DFT results

Compound, Symmetry, System, Functional, Remark, ⁹¹Zr principal hyperfine coupling constant of smallest magnitude [MHz], Zirconium-91 principal hyperfine coupling (intermediate in magnitude) [MHz], A(⁹¹Zr) principal value (largest in magnitude) [MHz]
monoclinic ZrO₂, P2₁/c, "vacancy–F defect pair (V_{O}–F_{O}), charge 0, spin 1/2, on the O site with 4 Zr at a mean 2.21 Å and the O site with 3 Zr at a mean 2.09 Å, about C1 symmetry, nucleus: Zr with 5 O at 2.11 to 2.23 Å and 1 F at 2.23 Å, with the most spin", HSE, "hardly checked against measurements for such a metal; much of the isotropic part may be the PAW potential's error; the isotropic part is numerically unsure by about 3 MHz; the orbital term is left out, and may be large; the isotropic part lacks core polarization", 24.3, 48.6, 68.2